According to r2SCAN+rVV10, the reaction Si-N + HF → Si-F + H-N of one molecule with one Si-N bond in amorphous silicon nitride with 20 at.% incorporated H (SiN:H, simulated as Si₄₄N₆₂H₂₆) (at one 1.78 Å bond picked for a low transition state, with the attacked Si bonded to 4 N, and the leaving N to 1 H and 2 Si at angles of 112° and 133° to the bond, with the molecule beside it, before it reacts) (remark: the glass is a bond-switching model) has a leaving-group distance d(Si–N_lg) at the attacked Si of 1.77 Å, a Si–F_mol distance at the attacked Si of 3.69 Å, a r(F_mol···H_transferred) of 1.00 Å and a d(N_leaving–H_transferred) of 3.75 Å.
At the r2SCAN+rVV10 level, the reaction Si-N + HCl → Si-Cl + H-N of one molecule with one Si-N bond in amorphous SiCN:H with a hydrogen content of 39 at.% (simulation cell Si₃₆N₂₂C₂₈H₅₄) (at one 1.77 Å bond picked for a low transition state, with the attacked Si bonded to 1 H, 1 N and 2 C, and the leaving N to 1 H and 2 Si at angles of 114° and 121° to the bond, with the molecule beside it, before it reacts) (remark: the glass is a bond-switching model) shows a leaving-group distance d(Si–N_lg) at the attacked Si of 1.76 Å, a Si–Cl_mol distance at the attacked Si of 3.89 Å, a r(Cl_mol···H_transferred) of 1.31 Å and a d(N_leaving–H_transferred) of 3.44 Å.
At the r2SCAN+rVV10 level, the reaction Si-N + H2 → Si-H + H-N of one molecule with one Si-N bond in H-containing amorphous SiOCN (11 at.% H, simulated as Si₄₀O₄₀N₁₈C₁₀H₁₄) (at one 1.73 Å bond picked for a low transition state, with the attacked Si bonded to 2 O, 1 N and 1 C, and the leaving N to 3 Si at angles of 107° and 135° to the bond, in the product) (remark: the glass is a bond-switching model; the attacked bond doesn't fully break) shows a leaving-group distance d(Si–N_lg) at the attacked Si of 2.05 Å, a Si–H distance (attacked atom to the molecule's attacking atom) of 1.51 Å, a d(H_attacking–H_transferred) of 2.13 Å and a d(N_leaving–H_transferred) of 1.02 Å.
At the r2SCAN+rVV10 level, the reaction Si-N + NH3 → Si-NH2 + H-N of one molecule with one Si-N bond in a-Hf₂Si₂O₅N₂ (at one 1.69 Å bond picked as typical, with the attacked Si bonded to 2 O and 2 N, and the leaving N to 3 Si at angles of 120° and 151° to the bond, in the product) (remark: a learned potential made the glass; other bonds change too; the attacked bond doesn't fully break) shows a leaving-group distance d(Si–N_lg) at the attacked Si of 1.82 Å, a Si–N_mol distance at the attacked Si of 1.82 Å, a r(N_mol···H_transferred) of 2.72 Å and a d(N_leaving–H_transferred) of 1.02 Å.